DFT results

With r2SCAN molecular dynamics, we obtain for one impact of a neutral 25 eV Ar atom on β-Si3N4(0001) with 6.0 NH2 and 6.0 NH per nm², after adding 5.3 HCl per nm² (incident along the normal, on a line that passes 1.56 Å from Cl 2.5 Å above the top and 0.60 Å from H 0.7 Å above the top, slab at 0 K) (remark: one trajectory, not a mean) a highest recoil energy among the slab's nitrogen atoms of 1.09 eV, a highest recoil energy among the slab's hydrogen atoms of 0.56 eV and a highest recoil energy among the slab's chlorine atoms of 7.19 eV.